Computed values

HISS gives VPd3 in Pm-3m a density of states within about 0.4 eV of the Fermi level of 0.504 states/eV per atom, a spin polarisation near the Fermi level of -30.11 % and a largest spin moment on one atom of 2.583 μB.

PBEsol gives the (100) surface of SrCl4 in P-1 (5.1 Å film) a surface energy of 0.1 J/m².

r2SCAN+rVV10 gives a neutral S vacancy defect (VS) (site 1 of 4) in Zr2NbMoS8 in Imm2 (24-atom cell) a mean outward shift of the defect site's first shell of neighbours of 0.116 Å and a largest shift of a host atom of 0.521 Å.

r2SCAN+D4 gives BaCu2Al in Pmmn a calculated band gap of 0.0 eV.

r2SCAN predicts that a neutral Al vacancy defect (VAl) (site 2 of 4) in TiCoAl4 in Amm2 (36-atom cell, from the pure elements) has a formation energy of 1.8 eV.

r2SCAN gives ZrNi2Si2 in I4/mmm a calculated band gap of 0.0 eV.

r2SCAN predicts that Pt incorporated on the Au sublattice (PtAu) (site 2 of 3) in YPd4Au3 in Pmma (1 in 12) has a density of states within about 0.4 eV of the Fermi level of 0.342 states/eV per atom.

r2SCAN+SOC predicts that Nb substituting for Ta in TiTaMo2 in P4/mmm (1 in 8) has a substitution energy of 0.1 eV.

LDA predicts that Ni3Sn in P63/mmc (remark: doubtful: the average over energy may be far from the value at the Fermi level itself, and can even change the other way) has a density of states within about 0.4 eV of the Fermi level of 0.858 states/eV per atom.

HSE06 predicts that In substituting for Sb in Ca2Pd3Sb in P63/mmc (1 in 6) (remark: doubtful: it includes the strain energy of another functional's geometry) has a substitution energy of 0.6 eV.

r2SCAN predicts that LaYAsSb in R3m has a density of states within about 0.2 eV of the Fermi level of 0.096 states/eV per atom.

r2SCAN predicts that the (10-10) face of Nb4W3Mo2 in P-3m1 (11.7 Å film) has a mean distance to the nearest neighbour of 2.662 Å, a distance between the film's outermost nuclei of 10.23 Å and a shortest distance between two atoms of 2.513 Å.

r2SCAN gives the (110) surface of Mn2FeAl3 in P4/mmm (4.0 Å film) (remark: doubtful: it includes the strain energy of another functional's geometry) a surface energy of 1.6 J/m².

PET-OMAD-S+D3(BJ) (machine-learned potential) predicts that KBiSSe in R3m has a shear modulus (Hill average) of 24.55 GPa, a Young's modulus (Hill average) of 61.56 GPa, an elastic constant C11 of 78.69 GPa, an elastic constant C12 of 22.03 GPa, an elastic constant C13 of 28.25 GPa and an elastic constant C33 of 61.89 GPa.

r2SCAN predicts that Br incorporated on the Se sublattice (BrSe) (site 1 of 3) in ordered Sc2S0.5Se2.5 in C2/m (1 in 15) has a substitution energy of -0.3 eV.

HSE06 gives the (100) face of BaPd2InAl in P4/nmm (4.6 Å film) (remark: doubtful: it includes the strain energy of another functional's geometry) a surface energy of 0.7 J/m².

r2SCAN+SOC gives Au substituting for Si in CsCl-type RuSi in Pm-3m (1 in 16) (remark: doubtful) a substitution energy of 2.8 eV.

HSE06 gives a two-dimensional crystal of PdV2S2Se4 in C2/m (1 layer) a calculated band gap of 0.0 eV.

HSE06 gives strontium aluminum niobate in I4/m a calculated widest gap near the Fermi level of 4.584 eV and a calculated gap between filled and empty levels of 4.584 eV.

revM06 predicts that Fe incorporated on the Mn sublattice (FeMn) in Mn2GeBr6 in C2/m (1 in 8) (remark: doubtful: the step to a band edge, which was taken from another method's bands, may not hold here) has a calculated widest gap near the Fermi level of 5.605 eV and a calculated gap between filled and empty levels of 5.605 eV.

AM05 predicts that a neutral Ga vacancy defect (VGa) (next to 3 N and 1 P) in Ga5AlN3P3 in Cm (36-atom cell) has a calculated widest gap near the Fermi level of 0.335 eV and a calculated gap between filled and empty levels of 0.000 eV.

HISS+SOC gives a (100)-oriented film of AgZn2GaS4 (about 11 Å thick ({110} on the underlying tetragonal axes), with Te for the outermost S) an ionization potential of 6.1 eV.

HSE06 gives the (11-20) face of HfZrCSb in P-3m1 (8.5 Å film) a calculated band gap of 0.0 eV.

PBEsol gives Au substituting for Co in TiCoNiAl in F-43m (1 in 8) a density of states within about 0.4 eV of the Fermi level of 0.850 states/eV per atom.